Simulation summary

the reaction Co(acac)2(g) + 3 HCHO(g) → Co(s) + 3 C2H2(g) + 7 CO(g) + 7 H2(g) (acac: acetylacetonate) was studied in RPBE//rev-vdW-DF2 (remark: this method missed its lab check, putting depositions too far uphill), where its reaction energy from total electronic energies equals 12.48 eV, its reaction free energy at 200 °C with each gas at 1 bar equals 1.72 eV, its reaction free energy at 300 °C with each gas at 1 bar equals -0.13 eV and its reaction free energy at 400 °C with each gas at 1 bar equals -1.99 eV. the reaction Rh(EtCp)(cod)(g) + 9/2 CH3OH(g) → Rh(s) + 15/2 C2H4(g) + 9/2 HCHO(g) (cod: 1,5-cyclooctadiene) was studied in optB88-vdW//rev-vdW-DF2 (remark: this method missed its lab check, putting depositions too far uphill), where its reaction energy from total electronic energies equals 7.39 eV, its reaction free energy at 200 °C with each gas at 1 bar equals 1.20 eV, its reaction free energy at 300 °C with each gas at 1 bar equals 0.10 eV and its reaction free energy at 400 °C with each gas at 1 bar equals -0.99 eV.